orthorhombic Hf2Ni2Si3 in Cmcm, #63 | r2SCAN meta-GGA | magnetic moment per atom: 0.00 μB per atom
(110)-oriented orthorhombic Cs2PdAs2 surface in Cmcm, #63 | r2SCAN+rVV10 | surface energy: 0.30 J m⁻²